DFT results

α-cristobalite SiO₂(101) with a single-silanol surface concentration of 4.9 × 10¹⁴ cm⁻², reaction O-H* + BCl3 + pyridine → O-BCl2* + pyridine·HCl (first ligand exchange), calculated in a cell of 1.63 square nanometers by HSE06-D3(BJ)//r2SCAN+rVV10 (remark: r2SCAN+rVV10 missed its lab check on barriers; a higher saddle may lie on the way; the saddle covers only a later part of the step; the saddle covers only part of the step) -> reverse barrier (from the adsorbed products) 0.03 eV